Simulation summary

compound, system, method, remark, "log10 of the reaction probability per collision from the gas (300 °C, if the layer doesn't block it)"
reaction MoH2Cp2* → MoH2(Cp)* + (Cp)* on Mo(110) precovered with 10.3 CO per nm², simulation cell of 1.75 nm² in the surface plane, harmonic transition-state theory on optB88-vdW//rev-vdW-DF2, "the same calculation in rev-vdW-DF2 missed its lab check on clean surfaces' barriers; the saddle has no imaginary mode on a rigid slab; any barrier to entering the layer is left out; may be too fast, as any rise to the separated fragments isn't counted", 0.0